First-principles data

Pb6SeS3Te2 (C2) by hybrid DFT (HSE06) => energy of mixing ΔE_mix (reference states: Pb3S2Te and Pb3Se2Te, both in space group Immm) 1.340 meV atom⁻¹
Pb6Se3STe2 (C2) by DFT (LDA) (remark: doubtful: it includes the strain energy of another functional's geometry) => energy of mixing ΔE_mix (reference states: Pb3S2Te and Pb3Se2Te, both in space group Immm) 1.283 meV atom⁻¹